Fm-3m BaF2(111) on Cmcm CsCuO(110) was studied in r2SCAN+rVV10 with HSE06 band edges, where its valence band offset Ev(BaF2) − Ev(CsCuO) equals -5.91 eV and its conduction band offset Ec(BaF2) − Ec(CsCuO) equals 0.742 eV.